RPBE//r²SCAN+rVV10 predicts that the etch step (*Si)2SiCl2 + F2(g) → (*Si)SiCl2F + *SiF (F2 breaking the Si-Si back bond; once the site has reacted with 1 Cl2) on Si(111) with one Cl on each top Si atom (1.15 nm^2 surface supercell) (remark: r2SCAN+rVV10 missed its lab check on barriers; a lower path may exist; a structure isn't fully relaxed; an adsorbed atom starts beneath the surface; includes the strain of a crowded layer; other bonds change too) has a reverse barrier of 7.50 eV.
RPBE//r²SCAN+rVV10 gives the etch step (*O)2Si(OH)2 + HI(g) → (*O)2SiI(OH) + H2O(g) (HI replacing OH) on hydroxylated α-quartz SiO2(0001) with 9.7 geminal silanols per nm² (1.44 nm^2 surface supercell) (remark: r2SCAN+rVV10 missed its lab check on barriers; a higher saddle may lie on the way; the saddle covers only a later part of the step; the saddle covers only part of the step) an activation energy of the reverse reaction, measured from the adsorbed products of 0.93 eV.